Crystal, Space group, Method, Result
HgAsBr, P21/m, r²SCAN+rVV10, conduction-band effective mass at 13° from the normal to the (001) plane 0.26 m₀; electron effective mass along the b axis 0.27 m₀; me* at 13° from a 0.52 m₀
MoO₅P, Pnma, r²SCAN+U, electron effective mass along the b axis 1.0 m₀; a-axis electron effective mass 1.1 m₀; me* along c 32 m₀